Task: estimate the DFT-r2SCAN result for HfRuSn (space group Pnma).
Answer: partial DOS of Hf 5d states at E<sub>F</sub> per eV and Hf atom 0.25, partial DOS of Ru 4d states at E<sub>F</sub> per eV and Ru atom 0.22, partial DOS of Sn 5s states at E<sub>F</sub> per eV and Sn atom 0.008 and partial DOS of Sn 5p states at E<sub>F</sub> per eV and Sn atom 0.058

Task: estimate the DFT-HSE06 result for monoclinic CrKGeSe<sub>3</sub> (space group P2<sub>1</sub>/m).
Answer: computed smallest valence-to-conduction band separation at the same k-point 1.35 eV

Q: What does r²SCAN+rVV10 give for trigonal La<sub>2</sub>Na<sub>4</sub>Br<sub>9</sub> (space group P-3c1)?
A: The EFG V<sub>zz</sub> (La) is -2.43 ×10²¹ V/m², the η of the EFG at La is 0.00, the unsigned quadrupole coupling constant (QCC) of La is 12.1 MHz and the highest La NQR frequency is 2.59 MHz.

Task: estimate the r²SCAN+U+rVV10 result for triclinic CuCeNa<sub>2</sub>Cl<sub>8</sub> (space group P-1).
Answer: occupation n_5d per Ce atom 1.9, occupation n_4f per Ce atom 1.0, centroid of the occupied Ce 4f PDOS (E<sub>VBM</sub> = 0) -1.30 eV, occupation n_3d per Cu atom 9.3, centroid of the occupied Cu 3d PDOS (E<sub>VBM</sub> = 0) -3.33 eV and occupation n_3p per Cl atom 5.5